Simulation summary

crystal & space group & functional & superconducting temperature by anisotropic Eliashberg theory [K] \\
\hline
NaTl2Bi & P4/mmm & anisotropic Eliashberg theory in PBEsol & 4.5 \\
NTi$_{3}$ & P6$_{3}$22 & anisotropic Eliashberg theory in PBEsol & 0.0 \\
BIr$_{2}$Pt$_{7}$ & P$\bar{6}$m2 & anisotropic Eliashberg theory in PBEsol & 0.9 \\